First-principles data

RaSnCl6 in #148; r²SCAN; electron effective mass 0.69 electron masses
KAgZn3SO3 in #8; r²SCAN; electron effective mass 0.27 electron masses
BaSiSe3 in #12; r²SCAN; electron effective mass 0.73 electron masses
Al5P3As2 in #160; r²SCAN; electron effective mass 0.33 electron masses
AgH3N3C3O3Cl in #160; OFR2 (remark: doubtful); electron effective mass 3.80 electron masses
AuAlS2 in #166; MN15-L; electron effective mass 0.33 electron masses
ZnInGaTe2Se2 in #5; GGA-PBEsol; electron effective mass 0.10 electron masses
RbKAuAs in #11; GGA-PBEsol; electron effective mass 0.29 electron masses
Cs2ZnO2 in #139; OFR2; electron effective mass 0.52 electron masses
Tl2SBr3Cl3 in Fmm2; DFT-LDA; electron effective mass 0.34 electron masses
Al3VO4Cl4 in #42; BEEF-vdW (remark: doubtful); electron effective mass 8.38 electron masses
In7As2P5 in #160; N12 (remark: doubtful: the gap is so narrow that the bands may be inverted); electron effective mass 0.03 electron masses
LiAgPbSnS2Se2 in #1; GGA-PBEsol (remark: doubtful); electron effective mass 0.55 electron masses
Cs2HfBr4I2 in #139; GGA-PBEsol (remark: doubtful); electron effective mass 1.19 electron masses
K2CoO2F in #164; r²SCAN (remark: doubtful); electron effective mass 3.22 electron masses
NaLiCs2S2 in #12; MS-PBEl; electron effective mass 0.36 electron masses
Cd2Zn4S2TeSe3 in C2; GGA-PBEsol; electron effective mass 0.09 electron masses
CdBe2S2Se in #21; GLLB-SC; electron effective mass 0.30 electron masses
RbGaSbH in #156; r²SCAN; electron effective mass 0.08 electron masses
CsScC2S6 in #148; TASK; electron effective mass 0.84 electron masses
Pb5SSe3Te in #160; DFT-LDA (remark: doubtful); electron effective mass 0.11 electron masses
BeCdSSe in #160; r²SCAN; electron effective mass 0.19 electron masses
PCl3 (phosphorus(III) chloride) in #2; rVV10; electron effective mass 0.99 electron masses
TiSiC2 in #8; r2SCAN-L; electron effective mass 0.70 electron masses